Simulation summary

## γ-AlTi (space group P4/mmm), -3% uniaxial deformation along [001]
PET-MAD-S 1.6 (machine-learned potential) results
remark: without LO-TO splitting
maximum zone-center phonon frequency (no LO-TO splitting): 344 cm^-1

## Al2Sr3P4 (space group C2/c)
HISS results
calculated bandgap energy: 2.25 eV

## ZnMgS2 (space group I-42d), +1% uniaxial deformation along [110]
HISS results
calculated smallest direct gap: 4.467 eV
strain energy per atom: 0.482 meV atom⁻¹
σ (uniaxial, tension positive): 0.733 GPa

## Ba2FeSbO6 (space group Fm-3m)
PET-OMat-S (machine-learned potential) results
remark: not the ground state
lowest ω_opt(Γ) (< 0 if imaginary): 121.2 cm^-1

## Ni2Gd2Si5Ge (space group Amm2)
PBEsol results
formation enthalpy: -0.71 eV per atom

## Ni8La2SiGe (space group Immm)
BEEF-vdW results
density of states within about 0.4 eV of the Fermi energy: 0.663 states/eV per atom
ΔH_mix relative to LaNi4Si (Cmmm) and LaNi4Ge (Cmmm): 0.229 meV atom⁻¹

## Ca2SSe (space group R-3m), biaxially strained by +1.5% in the (0001) plane
PBEsol results
static dielectric constant: 12.3

## TiSi5C6 (space group R3)
PBEsol results
bulk modulus: 208 GPa

## Mg2Hg2Se3Te (space group R3m)
HSE06 results
calculated bandgap energy: 0.84 eV

## V3Se2 (space group I4/mmm), cell parameters taken from V3S2
r²SCAN+rVV10 results
density of states within about 0.2 eV of the Fermi energy: 0.600 states/eV per atom

## Y4Si3GeO14 (space group Pm)
DD-r²SCANH results
calculated bandgap energy: 8.16 eV

## Nb2HfN (space group P4/nmm), biaxially strained by +3% in the (001) plane
PBEsol results
remark: without LO-TO splitting
maximum zone-center phonon frequency (no LO-TO splitting): 584 cm^-1

## Zn2Pd2Ca (space group Fmmm)
SOGGA11 results
mean atomic volume: 20.2 Å3/atom

## InZnNbHf (space group P4mm)
HSE06 results
bulk modulus: 125 GPa

## GeSiO4 (space group Cmmm), -2% biaxial strain in the (001) plane
GLLB-SC results
calculated smallest direct gap: 5.866 eV

## RbInO2 (space group R-3m)
PET-OMAD-S (machine-learned potential) results
remark: without LO-TO splitting
maximum zone-center phonon frequency (no LO-TO splitting): 457 cm^-1

## ScYN2 (space group R3m)
PET-MAD-S 1.6 (machine-learned potential) results
bulk modulus: 164 GPa

## BeHgC4N4S4 (space group I-4)
vdW-DF3-opt1 results
mean atomic volume: 17.7 Å3/atom

## ZnScY2 (space group P4mm)
PET-OMat-S (machine-learned potential) results
lowest ω_opt(Γ) (< 0 if imaginary): 97.72 cm^-1

## delafossite PdCoO2 (space group R-3m), at 5 GPa
PBEsol+DMFT results
maximum PM-phase persistent d-shell moment: 0.052 μ_B
highest instantaneous on-site magnetic moment of the d electrons: 1.028 μ_B
effective mass enhancement: 1.211

## InScY2O (space group P4/mmm)
MACE-MPA-0 (machine-learned potential) results
GH: 51.18 GPa
Hill Young's modulus EH: 125.7 GPa
single-crystal elastic constant C11: 132.8 GPa
single-crystal elastic constant C12: 32.53 GPa
single-crystal elastic constant C13: 57.63 GPa
single-crystal elastic constant C33: 137.2 GPa

## NbLaSr2O6 (space group C2/m)
r2SCAN results
mean atomic volume: 15.2 Å3/atom

## Be5SSe4 (space group R3m)
r²SCAN-L results
mean atomic volume: 16.6 Å3/atom

## SnTi2Hf (space group Pmmm)
r2SCAN results
electron-phonon mass enhancement parameter λ: 0.556
electron mean free path at 300 K: 2.762 nm